Calculated properties

- Lu3Si5 on Si(001), with segregated In: DFT-r2SCAN specific interface energy γ_i 0.88 J m-2
- TiP2S6 (110)/InSe (0001) [P63/mmc] interface: r2SCAN+rVV10 work of separation per unit area 0.15 J m-2, shortest nearest-neighbour distance across the interface 3.51 angstrom, interface dipole potential step ΔV 0.15 eV
- YAlO3 (110)/Ti (0001) interface, which rearranged: r2SCAN+rVV10 (remark: this method missed its lab check) electronic contribution to the film's out-of-plane dielectric constant 3.87
- InGaP2 (001)–GdSi2 interface: DFT-r2SCAN specific interface energy γ_i -0.47 J m-2
- Pbam Ru5Si3(010) on I4/mmm Gd2BiO2(001): r2SCAN+rVV10 work of separation per unit area 3.04 J m-2, shortest nearest-neighbour distance across the interface 3.07 angstrom, contact potential difference Φ(Ru5Si3) − Φ(Gd2BiO2) 0.74 eV
- Ir (001) on top of LaGaO3 (120): r2SCAN+rVV10 with HSE06 band edges (remark: the interface didn't stay intact) Schottky barrier Φ_n 2.67 eV
- amorphous Lu0.6Ga0.4O1.5/4H-SiC gate stack: DFT-r2SCAN (remark: a learned potential made the glass) mass density of the insulator 7.850 g/cm3, electronic dielectric constant of the gate insulator 3.585
- Zr3AlN (001)/RbLuO2 (0001) interface: r2SCAN+rVV10 shortest nearest-neighbour distance across the interface 3.54 angstrom, interface dipole potential step ΔV 2.16 eV
- LaAlO3/BiAlO3 heterojunction, (001) orientation, at the in-plane lattice constant of LSAT: a dielectric-dependent hybrid + spin-orbit coupling (remark: this method failed a lab check: barrier for electrons) conduction band discontinuity ΔE_c (positive if higher in BiAlO3) -2.045 eV
- Nb (100)/NdS (100) interface: r2SCAN+rVV10 work of separation per unit area 1.93 J m-2, shortest nearest-neighbour distance across the interface 2.51 angstrom, contact potential difference Φ(Nb) − Φ(NdS) 1.67 eV
- TiSb2 (110)/V8N (210) interface: r2SCAN+rVV10 work of separation per unit area 3.40 J m-2, shortest nearest-neighbour distance across the interface 2.63 angstrom, contact potential difference Φ(TiSb2) − Φ(V8N) 0.52 eV
- R-3m Sb(0001) on Pm-3m YPt3(111): r2SCAN+rVV10 work of separation per unit area 1.78 J m-2, shortest nearest-neighbour distance across the interface 2.57 angstrom, contact potential difference Φ(Sb) − Φ(YPt3) -0.02 eV
- Gd2BiO2 (001)/Y2C3 (100) interface: r2SCAN+rVV10 work of separation per unit area 1.99 J m-2, shortest nearest-neighbour distance across the interface 2.84 angstrom, contact potential difference Φ(Gd2BiO2) − Φ(Y2C3) 1.92 eV
- AuSn on amorphous Al2O3: r2SCAN with HSE06 band edges (remark: a learned potential made the glass; doubtful) Schottky barrier Φ_p 4.132 eV
- NbSb2 (001)/monoclinic HfO2 (11-1) interface: r2SCAN+rVV10 (remark: this method failed a lab check: work of separation) work of separation per unit area 1.50 J m-2
- 3C-SiC (001)–Ca interface: r2SCAN with HSE06 band edges (remark: this method failed its lab check) Schottky barrier Φ_n 0.51 eV, Schottky barrier Φ_p 1.71 eV
- the interface of PdGe(001) on Ge(111): DFT-HSE06 (remark: an idealized interface; the same calculation in r2SCAN failed its lab check) electron injection barrier at the contact 0.46 eV, hole Schottky barrier height 0.29 eV
- Si (001)–TiH2 interface: r2SCAN with HSE06 band edges (remark: this method failed its lab check) Schottky barrier Φ_n 0.28 eV, Schottky barrier Φ_p 0.84 eV
- Nb3B4 (001)/BaSrTi2O6 (100) [perovskite (110)] interface: r2SCAN+rVV10 (remark: this method failed a lab check: work of separation) work of separation per unit area 2.42 J m-2
- SrSnO3/BaTi0.25Ge0.75O3 heterojunction, (001) orientation, at the in-plane lattice constant of BaTi0.25Ge0.75O3: a dielectric-dependent hybrid + spin-orbit coupling (remark: this method failed a lab check: barrier for electrons) conduction band discontinuity ΔE_c (positive if higher in BaTi0.25Ge0.75O3) -0.519 eV
- AlGaN2 (0001)–Pt3Zn interface: r2SCAN with HSE06 band edges (remark: this method failed its lab check) Schottky barrier Φ_n 2.30 eV, Schottky barrier Φ_p 1.89 eV
- interstitial bromine impurity at the film-substrate interface of Si0.5Ge0.5 on Si(110), 1.19×10¹⁴ per cm²: DFT-HSE06 (remark: another sort of site lies lower; the alloy is an ordered stand-in) segregation energy relative to bulk silicon -0.19 eV, segregation energy from bulk Si0.5Ge0.5 0.02 eV, relative solute energy in bulk Si0.5Ge0.5 (solute in bulk Si taken as zero) -0.21 eV
- GaN (0001)–NbPtSi interface: r2SCAN with HSE06 band edges (remark: this method failed its lab check) Schottky barrier Φ_n 1.10 eV, Schottky barrier Φ_p 2.06 eV
- R-3 CaSnF6(11-20) on Fm-3m PbS(100): r2SCAN+rVV10 work of separation per unit area 0.29 J m-2, shortest nearest-neighbour distance across the interface 2.72 angstrom, interface dipole potential step ΔV -0.50 eV
- CaWO4 (001)/HfSe3 (001) interface: r2SCAN+rVV10 work of separation per unit area 0.31 J m-2, shortest nearest-neighbour distance across the interface 3.14 angstrom, interface dipole potential step ΔV 0.36 eV
- SrW on amorphous ZrO2: DFT-r2SCAN (remark: a learned potential made the glass) work function of the separated electrode 2.778 eV, work of adhesion W_ad for rigid separation 3.003 J m-2
- F-43m ScPtSb(110) on P-4m2 Si3Ge(112) [diamond structure (110)]: r2SCAN+rVV10 with HSE06 band edges valence band discontinuity ΔE_v (positive if higher in ScPtSb) 0.48 eV, conduction band discontinuity ΔE_c (positive if higher in ScPtSb) 0.43 eV
- AlP0.625Sb0.375/Zn0.9375Mg0.0625Se heterojunction, (110) orientation, at the in-plane lattice constant of Ge: HSE06 + spin-orbit coupling valence band discontinuity ΔE_v (positive if higher in AlP0.625Sb0.375) 1.082 eV, computed E_g(AlP0.625Sb0.375) 1.252 eV, computed E_g(Zn0.9375Mg0.0625Se) 2.373 eV
- Ga2AsP (110)–Eu interface: r2SCAN with HSE06 band edges (remark: this method failed a lab check: a barrier's change between two contacts on one III–V crystal; this method failed a lab check: a barrier's change between two nitrides or other such compounds on Si or Ge) Schottky barrier Φ_n 0.93 eV, Schottky barrier Φ_p 0.87 eV
- In0.0625Al0.9375Sb/In0.25Ga0.75Sb heterojunction, (001) orientation, at the in-plane lattice constant of Al0.9375Ga0.0625Sb: HSE06 + spin-orbit coupling conduction band discontinuity ΔE_c (positive if higher in In0.25Ga0.75Sb) -0.663 eV, valence band discontinuity ΔE_v (positive if higher in In0.0625Al0.9375Sb) -0.474 eV, computed E_g(In0.0625Al0.9375Sb) 1.484 eV, computed E_g(In0.25Ga0.75Sb) 0.348 eV
- AlF3 (01-12)/δ-NbN (100) interface: r2SCAN+rVV10 (remark: this method missed its lab check) electronic contribution to the film's out-of-plane dielectric constant 1.98
- Pb (100)/CsHgF3 (100) interface: r2SCAN+rVV10 shortest nearest-neighbour distance across the interface 2.17 angstrom, interface dipole potential step ΔV -0.87 eV